Simulation summary

Crystal	System	Theory	Remark	Result
vacant N site near the interface between a monolayer of MoS₂ and its h-BN overlayer	5.1 Å into the h-BN from interface 2, at a site bonded to 3 B	HSE06+D3(BJ)	one site in one model; shallow levels aren't counted	stable charge across the gap of monolayer MoS2 1 e
hydroxylated α-Al2O3(0001), with 15.3 bridging OH per nm²	recoil ejection of OH from the surface, OH launched as a whole along the outward normal, its O having 2 bonds to surface Al and lying 0.86 Å below the outermost atom, 1.37 nm² surface cell, T = 0 K	RPBE on r2SCAN geometries	not checked against measurements	frozen-atom removal energy (to take neutral OH far away with every atom frozen) 5.89 eV
CH3 adsorbed on Si-terminated CoSi2(111)	-	r2SCAN+rVV10//rev-vdW-DF2	the same calculation in rev-vdW-DF2 missed its lab check on binding energies	harmonic free energy of adsorption at 10 Pa (200 °C) -1.08 eV; harmonic free energy of adsorption at 10 Pa (300 °C) -0.85 eV; harmonic free energy of adsorption at 10 Pa (400 °C) -0.61 eV
HfO₂ (amorphous, 6.7 surface F per nm²)	reaction F* + SiMe3(NMe2) → NMe2* + SiMe3F (SiMe3(NMe2) = (dimethylamino)trimethylsilane), at a gas pressure of 10 Pa, in a 1.19 nm² simulation cell	transition-state theory on rev-vdW-DF2//r2SCAN+rVV10	this method missed its lab check on sticking probabilities; one patch of a glass that a learned potential made; the slab has a lower form	log10 of the net rate per site in s⁻¹, ignoring competing reactions (150 °C) -6.3; log10 of the net rate per site in s⁻¹, ignoring competing reactions (250 °C) -5.6; log10 of the net rate per site in s⁻¹, ignoring competing reactions (350 °C) -5.1; log10 of the net rate per site in s⁻¹, ignoring competing reactions (450 °C) -4.7